Q: What does MS2 give for As$_{\mathrm{S}}$ (site 2 of 3) in Pt$_2$S$_3$Te [P3m1] (substitution level 1/12)?
A: The average DOS within approximately ±0.4 eV of the Fermi level is 0.251 states/eV per atom.

Q: What does r2SCAN give for C$_{\mathrm{N}}$ in zirconium nitride (Zr$_2$N) [P4$_2$/mnm] (substitution level 1/8)?
A: The average DOS within approximately ±0.4 eV of the Fermi level is 0.481 states/eV per atom.

Task: estimate the r2SCAN+rVV10 result for platinum ditelluride [P$\bar{3}$m1] (remark: doubtful).
Answer: average DOS within approximately ±0.4 eV of the Fermi level 0.347 states/eV per atom

Q: What does LDA give for Sb$_{\mathrm{Te}}$ in Hf$_2$SSe$_2$Te [P3m1] (substitution level 1/4)?
A: The average DOS within approximately ±0.4 eV of the Fermi level is 0.503 states/eV per atom.

Q: What does LDA give for TaNbSSe3 [P3m1] (remark: doubtful)?
A: The average DOS within approximately ±0.4 eV of the Fermi level is 0.670 states/eV per atom.

Task: estimate the PBEsol result for Ga$_{\mathrm{Al}}$ in magnesium aluminum boride (MgAlB$_4$) [Immm] (substitution level 1/4).
Answer: average DOS within approximately ±0.4 eV of the Fermi level 0.151 states/eV per atom

Q: What does r2SCAN give for C$_{\mathrm{i}}^{0}$ in Ti-Nb-Ru-Al compound TiNbRu$_4$Al$_2$ [R$\bar{3}$m] (cell size N$_{atoms}$ = 32) (remark: doubtful)?
A: The average DOS within approximately ±0.4 eV of the Fermi level is 0.237 states/eV per atom.

Q: What does revPBE give for V$_{\mathrm{Ru}}^{0}$ (site 3 of 4) in Ta-Nb-Ru compound TaNb$_2$Ru$_9$ [P4/mmm] (cell size N$_{atoms}$ = 24)?
A: The average DOS within approximately ±0.4 eV of the Fermi level is 1.159 states/eV per atom.

Task: estimate the PBEsol result for the Pt-Cu compound PtCu$_2$ [Immm].
Answer: average DOS within approximately ±0.4 eV of the Fermi level 0.491 states/eV per atom

Task: estimate the PBEsol result for Mo$_{\mathrm{Pd}}$ in CdI2-type palladium ditelluride (-1% equibiaxial strain parallel to (0001), Mo doping level 11.1%).
Answer: average DOS within approximately ±0.4 eV of the Fermi level 0.508 states/eV per atom

Q: What does PBE give for Nb2Se3 [P-1]?
A: The average DOS within approximately ±0.4 eV of the Fermi level is 0.484 states/eV per atom.

Task: estimate the PBE result for BiGaSr$_3$Ba$_3$O$_2$ [P$\bar{4}$m2].
Answer: average DOS within approximately ±0.4 eV of the Fermi level 0.331 states/eV per atom

Task: estimate the r2SCAN result for iridium.
Answer: average DOS within approximately ±0.4 eV of the Fermi level 0.947 states/eV per atom

Q: What does PBE give for hcp Cd [P63/mmc]?
A: The average DOS within approximately ±0.4 eV of the Fermi level is 0.279 states/eV per atom.

Task: estimate the PBEsol result for Ti$_{\mathrm{Cu}}^{0}$ in Ti-Al-Cu compound Ti$_2$AlCu [P4/mmm] (cell size N$_{atoms}$ = 32).
Answer: average DOS within approximately ±0.4 eV of the Fermi level 0.999 states/eV per atom

Q: What does optB88-vdW give for V$_{\mathrm{Mo}}^{0}$ in tantalum molybdenum sulfide (TaMoS$_4$) [P$\bar{6}$m2] (cell size N$_{atoms}$ = 24) (remark: doubtful)?
A: The average DOS within approximately ±0.4 eV of the Fermi level is 0.688 states/eV per atom.